DFT results

compound; symmetry; method; magnetic moment [μB/atom]
Zr2O2SeS; P4/nmm; r2SCAN+rVV10; 0.0
NiSrBN; P4/nmm, No. 129; r2SCAN+rVV10; 0.0